When orthorhombic Zr₂PtN (Cmcm) is calculated with r²SCAN, the E_f is -1.46 eV atom⁻¹.
We ran r2SCAN+rVV10 on rhombohedral Y₄P₂Te (R-3m) and found that its E_f is -1.54 eV atom⁻¹.
We ran r2SCAN+rVV10 on monoclinic NaGdIn₂Br₆ (C2) and found that its E_f is -1.45 eV atom⁻¹.
When tetragonal VMoRh (P4/nmm) is calculated with r²SCAN, the E_f is -0.25 eV atom⁻¹.
When monoclinic C₄H₄Li₂O₆ (P2₁/c) is calculated with r2SCAN+rVV10, the E_f is -1.18 eV atom⁻¹.
We ran r2SCAN+U on monoclinic BaFe₄InO₇ (P2₁) and found that its E_f is -1.83 eV atom⁻¹.
When Zn4Ga7Al (P-3m1) is calculated with r²SCAN, the E_f is 0.09 eV atom⁻¹.
We ran r²SCAN on rhombohedral HgGeF₆ (R-3) and found that its E_f is -2.28 eV atom⁻¹.